DFT results

bare (110) face of RuAl, surface Ru atom (bonded to 6 Al and 4 Ru, and to Ti of the adsorbate; 0.1 Å below the adsorbate-free surface's top heavy atom) beside intact adsorbed TiF4, adsorbate coverage of 1.00 per nm² by RPBE ΔSCF on r2SCAN+rVV10 geometries (remark: its lab check passed, but had no case like this) → core-level Ru 3d5/2 binding-energy shift (relative to the substrate's own line) 0.16 eV